Computed values

An O atom (neighbours In at 2.05 Å (which has 5 O), In at 2.09 Å (5 O), In at 2.18 Å (5 O); 2.56 Å from the defect) at an O vacancy holding one H (charge +1; as H on metal; the missing O was bonded to 3 In and 1 Ga; nearest metals Ga at 1.8 Å, In at 2.2 Å, In at 2.5 Å, In at 2.8 Å and In at 3.6 Å) in amorphous In-Ga-Zn-O (In:Ga:Zn = 10:1:1) was studied in r²SCAN (remark: such values missed their lab check; a learned potential made the glass; the structure isn't a minimum in HSE06), where its nuclear quadrupole coupling constant C_Q of ¹⁷O equals 5.65 MHz and its EFG asymmetry parameter η equals 0.81.
An O atom (bonded to 3 Ga; 3.23 Å from the defect) at an O vacancy (charge +2; the missing O was bonded to 3 Ga; nearest metals Ga at 1.7 Å, Ga at 1.9 Å, Ga at 2.5 Å, Ga at 3.3 Å and Zn at 3.3 Å) in amorphous Ga-Zn mixed oxide with a molar Ga-to-Zn ratio of 2:1 was studied in HSE06 on r2SCAN geometries (remark: such values missed their lab check; a learned potential made the glass; includes a lasting rearrangement of the glass), where its nuclear quadrupole coupling constant C_Q of ¹⁷O equals 5.32 MHz.
An O atom (bonded to 1 Ga and 3 Zn; 3.61 Å from the defect) at an O vacancy (charge +2; the missing O was bonded to 3 Ga; nearest metals Ga at 1.8 Å, Ga at 2.2 Å, Ga at 2.5 Å, Zn at 2.9 Å and Zn at 3.8 Å) in amorphous Ga-Zn mixed oxide with a molar Ga-to-Zn ratio of 1:1 was studied in r²SCAN (remark: such values missed their lab check; a learned potential made the glass; includes a lasting rearrangement of the glass), where its nuclear quadrupole coupling constant C_Q of ¹⁷O equals -1.13 MHz and its EFG asymmetry parameter η equals 0.46.
Within LAK on r2SCAN geometries, an O atom (bonded to 2 In and 1 Ga; 3.78 Å from the defect) at interstitial H (charge +1; as a hydroxyl; nearest metals Ga at 2.4 Å, In at 2.6 Å, Ga at 3.1 Å, Ga at 3.2 Å and In at 3.2 Å) in amorphous In-Ga mixed oxide with a molar In-to-Ga ratio of 1:2 (remark: such values missed their lab check; a learned potential made the glass; includes a lasting rearrangement of the glass) is found to have a nuclear quadrupole coupling constant C_Q of ¹⁷O of 4.00 MHz.
Within LAK on r2SCAN geometries, an O atom (neighbours Zn at 1.87 Å (which has 4 O), Zn at 1.97 Å (4 O), Zn at 2.03 Å (4 O), In at 2.23 Å (5 O); 3.72 Å from the defect) at an O vacancy (charge +2; the missing O was bonded to 1 In and 3 Zn; nearest metals Zn at 2.0 Å, Zn at 2.0 Å, In at 2.4 Å, Zn at 2.5 Å and Zn at 2.9 Å) in amorphous In-Ga-Zn-O (In:Ga:Zn = 1:3:6) (remark: such values missed their lab check; a learned potential made the glass) is found to have a nuclear quadrupole coupling constant C_Q of ¹⁷O of 2.23 MHz and an EFG asymmetry parameter η of 0.76.
Within LAK on r2SCAN geometries, an O atom (bonded to 3 In and 1 Zn; 2.58 Å from the defect) at an O vacancy holding one H (charge +1; as H on metal; the missing O was bonded to 3 In and 1 Zn; nearest metals In at 1.8 Å, In at 2.0 Å, Zn at 2.2 Å, In at 2.4 Å and In at 3.4 Å) in amorphous In-Zn mixed oxide with a molar In-to-Zn ratio of 5:1 (remark: such values missed their lab check; a learned potential made the glass; includes a lasting rearrangement of the glass) is found to have a nuclear quadrupole coupling constant C_Q of ¹⁷O of 2.85 MHz.
An O atom (bonded to 2 Ga and 1 Zn; 3.14 Å from the defect) at an O vacancy (charge +2; the missing O was bonded to 2 In and 2 Ga; nearest metals Ga at 2.4 Å, In at 2.5 Å, Ga at 2.6 Å, In at 2.9 Å and In at 3.6 Å) in amorphous In-Ga-Zn-O (In:Ga:Zn = 2:3:1) was studied in HSE06 on r2SCAN geometries (remark: such values missed their lab check; a learned potential made the glass), where its nuclear quadrupole coupling constant C_Q of ¹⁷O equals 7.22 MHz.
An O atom (bonded to 3 In and 1 Zn; 2.42 Å from the defect) at an O vacancy with one H 4.4 Å away (charge -1; as H on metal; the missing O was bonded to 2 In and 2 Zn; the metals nearest to the vacant site are In at 1.8 Å, In at 2.0 Å, Zn at 2.2 Å, Zn at 3.2 Å and In at 3.5 Å) in amorphous In-Zn mixed oxide with a molar In-to-Zn ratio of 2:1 was studied in LAK on r2SCAN geometries (remark: such values missed their lab check; a learned potential made the glass; the structure isn't a minimum in HSE06; it may ionize in a larger cell; metals trap two of the electrons, and in HSE06 such forms are almost never as stable as charge +1), where its nuclear quadrupole coupling constant C_Q of ¹⁷O equals 3.86 MHz.
Within LAK on r2SCAN geometries, an O atom (bonded to 3 In and 1 Zn at 1.95 to 2.32 Å) in amorphous In-Zn mixed oxide with a molar In-to-Zn ratio of 1:3 (pristine structure from quench run 7) (remark: such values missed their lab check; a learned potential made the glass) is found to have a nuclear quadrupole coupling constant C_Q of ¹⁷O of 2.04 MHz.
Within r²SCAN, an O atom (bonded to 1 In and 3 Zn; 3.09 Å from the defect) at interstitial H (charge +1; as a hydroxyl; nearest metals Zn at 2.4 Å, Zn at 2.4 Å, Zn at 2.5 Å, Zn at 2.6 Å and In at 2.8 Å) in amorphous In-Zn mixed oxide with a molar In-to-Zn ratio of 1:2 (remark: such values missed their lab check; a learned potential made the glass) is found to have a nuclear quadrupole coupling constant C_Q of ¹⁷O of 3.33 MHz and an EFG asymmetry parameter η of 0.46.
Within LAK on r2SCAN geometries, an O atom (bonded to 2 In and 2 Zn; 3.06 Å from the defect) at an O vacancy (charge 0; the missing O was bonded to 2 In and 2 Zn; nearest metals In at 1.2 Å, Zn at 2.0 Å, In at 2.5 Å, Zn at 2.7 Å and Zn at 3.6 Å) in amorphous In-Zn mixed oxide with a molar In-to-Zn ratio of 1:5 (remark: such values missed their lab check; a learned potential made the glass; the sign means little, as η is near 1) is found to have a nuclear quadrupole coupling constant C_Q of ¹⁷O of 1.72 MHz.
Within LAK on r2SCAN geometries, an O atom (bonded to 2 In and 2 Ga; to 1 In and 2 Ga without the defect; 3.03 Å from the defect) at interstitial H (charge -1; as H on metal; nearest metals Ga at 1.5 Å, In at 2.3 Å, Ga at 2.3 Å, Ga at 3.5 Å and Ga at 3.5 Å) in amorphous In-Ga mixed oxide with a molar In-to-Ga ratio of 1:5 (remark: such values missed their lab check; a learned potential made the glass; usually not the lowest form at this charge; includes a lasting rearrangement of the glass) is found to have a nuclear quadrupole coupling constant C_Q of ¹⁷O of -4.75 MHz.
Within HSE06 on r2SCAN geometries, an O atom (bonded to 1 Ga and 2 Zn; to 1 Ga and 3 Zn without the defect; 1.58 Å from the defect) at an O vacancy holding two H (charge +2; as one H on metal and a hydroxyl; the missing O was bonded to 1 Ga and 3 Zn; nearest metals Zn at 1.7 Å, Zn at 2.0 Å, Zn at 2.9 Å, Ga at 3.0 Å and Zn at 3.1 Å) in amorphous Ga-Zn mixed oxide with a molar Ga-to-Zn ratio of 1:2 (remark: such values missed their lab check; a learned potential made the glass; includes a lasting rearrangement of the glass) is found to have a nuclear quadrupole coupling constant C_Q of ¹⁷O of -3.16 MHz.
An O atom (of a hydroxyl; neighbours Ga at 2.24 Å (which has 6 O), In at 2.26 Å (5 O), In at 2.28 Å (6 O); H at 0.969 Å; 0.97 Å from the defect) at interstitial H (charge -1; as a hydroxyl; nearest metals Ga at 2.4 Å, In at 2.6 Å, In at 2.7 Å, In at 2.8 Å and In at 2.9 Å) in amorphous In-Ga mixed oxide with a molar In-to-Ga ratio of 3:1 was studied in HSE06 on r2SCAN geometries (remark: such values missed their lab check; a learned potential made the glass; metals trap two of the electrons, and in HSE06 such forms are almost never as stable as charge +1; includes a lasting rearrangement of the glass), where its nuclear quadrupole coupling constant C_Q of ¹⁷O equals -6.54 MHz and its EFG asymmetry parameter η equals 0.31.
Within LAK on r2SCAN geometries, an O atom (bonded to 3 Ga; 2.72 Å from the defect) at interstitial H (charge -1; as a hydroxyl; nearest metals Ga at 2.4 Å, Ga at 2.5 Å, Ga at 2.6 Å, Ga at 3.0 Å and In at 3.1 Å) in amorphous In-Ga-Zn-O (In:Ga:Zn = 1:4:1) (remark: such values missed their lab check; a learned potential made the glass; metals trap two of the electrons, and in HSE06 such forms are almost never as stable as charge +1) is found to have a nuclear quadrupole coupling constant C_Q of ¹⁷O of 5.84 MHz.
An O atom (bonded to 2 In and 2 Ga; 2.34 Å from the defect) at an O vacancy holding one H (charge -1; as H on metal; the missing O was bonded to 1 In, 2 Ga and 1 Zn; nearest metals Ga at 1.8 Å, In at 1.9 Å, Ga at 2.3 Å, Zn at 2.3 Å and Ga at 3.5 Å) in amorphous In-Ga-Zn-O (In:Ga:Zn = 3:2:1) was studied in LAK on r2SCAN geometries (remark: such values missed their lab check; a learned potential made the glass; metals trap two of the electrons, and in HSE06 such forms are almost never as stable as charge +1), where its nuclear quadrupole coupling constant C_Q of ¹⁷O equals -3.12 MHz.
An O atom (bonded to 1 Ga and 3 Zn; 3.43 Å from the defect) at interstitial H (charge +1; as a hydroxyl; nearest metals Zn at 2.4 Å, Zn at 2.5 Å, Zn at 2.6 Å, Zn at 2.8 Å and Zn at 2.8 Å) in amorphous Ga-Zn mixed oxide with a molar Ga-to-Zn ratio of 1:5 was studied in LAK on r2SCAN geometries (remark: such values missed their lab check; a learned potential made the glass), where its nuclear quadrupole coupling constant C_Q of ¹⁷O equals -3.74 MHz.
An O atom (bonded to 1 In and 2 Ga at 1.85 to 2.25 Å) in amorphous In-Ga mixed oxide with a molar In-to-Ga ratio of 1:1 (pristine structure from quench run 6) was studied in LAK on r2SCAN geometries (remark: such values missed their lab check; a learned potential made the glass), where its nuclear quadrupole coupling constant C_Q of ¹⁷O equals 4.82 MHz.
Within HSE06 on r2SCAN geometries, an O atom (bonded to 4 In; to 3 In without the defect; 2.68 Å from the defect) at interstitial H (charge -1; as a hydroxyl; nearest metals In at 2.5 Å, In at 2.6 Å, In at 2.8 Å, In at 2.8 Å and In at 3.0 Å) in amorphous In2O3 (remark: such values missed their lab check; a learned potential made the glass; it may ionize in a larger cell; metals trap two of the electrons, and in HSE06 such forms are almost never as stable as charge +1; includes a lasting rearrangement of the glass) is found to have a nuclear quadrupole coupling constant C_Q of ¹⁷O of 2.30 MHz.
Within HSE06 on r2SCAN geometries, an O atom (bonded to 1 Ga and 3 Zn; to 1 Ga and 2 Zn without the defect; 2.89 Å from the defect) at an O vacancy (charge 0; the missing O was bonded to 1 In, 2 Ga and 1 Zn; nearest metals In at 1.6 Å, Ga at 2.0 Å, Zn at 2.1 Å, Ga at 2.2 Å and Zn at 3.6 Å) in amorphous In-Ga-Zn oxide (In:Ga:Zn = 1:3:2) (remark: such values missed their lab check; a learned potential made the glass; the sign means little, as η is near 1) is found to have a nuclear quadrupole coupling constant C_Q of ¹⁷O of 4.00 MHz.
Within r2SCAN with semicore states, an O atom (bonded to 2 In and 1 Ga at 1.91 to 2.28 Å) in amorphous In-Ga-Zn-O (In:Ga:Zn = 3:1:1) (pristine structure from quench run 7) (remark: such values missed their lab check; a learned potential made the glass) is found to have a nuclear quadrupole coupling constant C_Q of ¹⁷O of 4.98 MHz.
An O atom (bonded to 1 In, 1 Ga and 1 Zn; 3.42 Å from the defect) at interstitial H (charge -1; as a hydroxyl; nearest metals Zn at 2.4 Å, Ga at 2.6 Å, Zn at 2.6 Å, Ga at 2.7 Å and Zn at 2.8 Å) in amorphous In-Ga-Zn-O (In:Ga:Zn = 1:1:4) was studied in HSE06 on r2SCAN geometries (remark: such values missed their lab check; a learned potential made the glass; the structure isn't a minimum in HSE06; it may ionize in a larger cell; metals trap two of the electrons, and in HSE06 such forms are almost never as stable as charge +1; includes a lasting rearrangement of the glass), where its nuclear quadrupole coupling constant C_Q of ¹⁷O equals 5.37 MHz.
Within HSE06 on r2SCAN geometries, an O atom (bonded to 4 In; 2.52 Å from the defect) at interstitial H (charge -1; as H on metal; nearest metals Ga at 1.6 Å, In at 2.1 Å, In at 2.6 Å, In at 3.2 Å and In at 3.5 Å) in amorphous In-Ga mixed oxide with a molar In-to-Ga ratio of 2:1 (remark: such values missed their lab check; a learned potential made the glass; usually not the lowest form at this charge) is found to have a nuclear quadrupole coupling constant C_Q of ¹⁷O of -2.42 MHz.
An O atom (bonded to 3 Ga at 1.84 to 1.87 Å) in amorphous Ga-Zn mixed oxide with a molar Ga-to-Zn ratio of 5:1 (pristine structure from quench run 6) was studied in r2SCAN with semicore states (remark: such values missed their lab check; a learned potential made the glass), where its nuclear quadrupole coupling constant C_Q of ¹⁷O equals 5.34 MHz.